HSE predicts that the V_GaH_3 complex near the Al2SiO5/GaN(0001) interface (3.5 Å deep in GaN, interface 1, Ga-face (0001) GaN/Al2SiO5) (remark: one site in one model; not checked against measurements) has a binding energy (positive if bound) relative to 3 separate atoms of interstitial H 5.1 Å into the GaN (Fermi level at the CBM of GaN) of 8.78 eV.